[r2SCAN] CdO2Tl2 in P63mc: net moment = 0.0 μB/atom
[r²SCAN+rVV10] Ta3SbSe3 in P63/m: net moment = 0.0 μB/atom
[r2SCAN] As6OS2Sn9 in P31m: volume = 24 Å³/atom
[r²SCAN+rVV10] ilmenite-type MgO3Sn: density = 5.68 g/cm³, energy above competing phases = 5 meV/atom, cohesive energy = 5.12 eV/atom
[r2SCAN] Ba8LaZn3Ta6O27 in P-31m, (0001) surface: surface energy = 0.7 J/m2
[r²SCAN+rVV10] AlGaGeSe2Si in R-3m: volume = 24 Å³/atom
[r²SCAN+rVV10] Bi3Ga5O12 in Ia-3d: bulk modulus = 169 GPa
[r²SCAN+rVV10] As2K2Pd in Cmcm: net moment = 0.0 μB/atom
[DD-r²SCANH with spin-orbit coupling] Ba2YO3F in P4/nmm: theoretical band gap = 6.2 eV
[r²SCAN+rVV10] CsNO3 in Pnma: theoretical least direct gap = 3.94 eV
[the RPA on two polymorphs (on r²SCAN's orbitals)] PtSi in I4/mcm: energy above the other structure by the RPA = 159 meV per atom
[r²SCAN+rVV10] AsBrSn in I41/a: energy of formation = -0.4 eV/atom
[r2SCAN] CoN8Ti7 in Fm-3m (remark: the magnetic order is undecided): largest atomic moment = 2.09 μB, magnetisation = 0.20 T, size of the spin polarisation at Fermi level = 34 %, lead of parallel spins over the best other order = 2 meV per magnetic atom
[r2SCAN] ordered Ge0.0625Si0.9375C in Pmm2: electronic permittivity by r2SCAN = 6.58
[r²SCAN+U] Cr3O16Sb5 in Cc: largest atomic moment = 2.43 μB, magnetisation = 0.00 T, lead of parallel spins over the best other order = -6 meV per magnetic atom
[r2SCAN] C15Hf10Ta6 in Im-3m, dilute solid solution of copper: heat of solution of Cu = 3.04 eV, heat of solution of Cu at saturation = 3.04 eV, change of volume by one atom of Cu = 9.2 Å³, excess of the heat at saturation over that from the element = 0.00 eV